{"formula": "BaAuSeF", "sg": "Cmme", "xc": "HSE06", "electronic permittivity": 5.05, "refractive index": 2.25, "birefringence": 0.382, "reflectance below the gap": 0.147, "electronic polarisability [Å³ per formula unit]": 13.0}
{"formula": "CsFeMo₂O₈", "sg": "#164", "xc": "HSE06", "electronic permittivity": 3.15, "refractive index": 1.78, "birefringence": 0.105, "reflectance below the gap": 0.078, "electronic polarisability [Å³ per formula unit]": 22.7}
{"formula": "MnInCrS₄", "sg": "#74", "case": "absolute temperature 300 K", "xc": "r2SCAN", "frequency below which heat is carried in 100 nm grains (50%) [cm-1]": 62, "frequency below which heat is carried in 100 nm grains (90%) [cm-1]": 203}
{"formula": "La3UO6Cl3", "sg": "P63/m", "xc": "r2SCAN", "electron Frohlich coupling": 6.75, "hole Frohlich coupling": 3.74, "hole polaron binding [meV]": 182, "hole polaron mass [m_e]": 3.6, "mean longitudinal polar phonon [meV]": 46}